DFT results

Q: What does HSE06 give for interstitial As in wurtzite AlN (P63mc) (charge -1) (remark: rough, as a distortion around the defect is nearly unstable)?
A: The As–N stretching force constant for the nearest N atom is 20.0 eV/Å², the As–Al stretching force constant for the nearest Al atom is 16.1 eV/Å² and the k_stretch(As–Al) for the 2nd closest Al atom to As is 13.8 eV/Å².